{"formula": "indium antimonate", "sg": "P2₁/c, No. 14", "experiment": "InSbO4 (tetragonal, P42/mnm): density = 6.89 g/cm³ (calculated from lattice parameters)", "xc": "optB86b-vdW", "density ρ [g/cm³]": 6.66}
{"formula": "ThSe3", "sg": "P21/m", "xc": "vdW-DF-cx", "magnetization M [μB/atom]": 0.00}
{"formula": "Ca₅HO₄", "sg": "I4/m, No. 87", "case": "(310) face", "xc": "r²SCAN+rVV10", "E_surf [J/m2]": 0.51}
{"formula": "SrPd₃", "sg": "Pm3̄m, No. 221", "case": "(221) face", "xc": "r²SCAN", "E_surf [J/m2]": 0.75}
{"formula": "alpha-copper gallium oxide", "case": "(011̄2) face", "xc": "r²SCAN+rVV10", "semilocal ionisation potential IP = E_vac − EV [eV]": 5.11, "E_vac − E_CBM (semilocal DFT) [eV]": 3.74}
{"formula": "V₃AsN", "sg": "Cmcm, No. 63", "case": "compare: mixture", "xc": "RPBE", "volume V from the Hammer–Hansen–Nørskov functional (RPBE) [Å^3/atom]": 12.25, "E_form (GGA-RPBE) [eV atom⁻¹]": -0.654, "RPBE max. site moment [μ_B]": 0.00}
{"formula": "germanium-doped GaAs with a dopant concentration of 10^18 cm⁻³, annealed at 350 °C after growth at 1000 °C, an anion share of 0 and a hydrogen partial pressure of 10^−3.5 bar", "xc": "HSE (33% exact exchange) defect energies in mass action", "log10 of the hole concentration in cm⁻³": 17.78, "common logarithm of the compensating charge per cubic centimetre": 14.15, "log10 dopant solubility [cm^-3]": 20.14, "thermodynamic supersaturation [eV]": -0.941}
{"formula": "CsAu4Sn4", "sg": "P3m1", "xc": "PBE", "average volume per atom [Å^3/atom]": 28.6}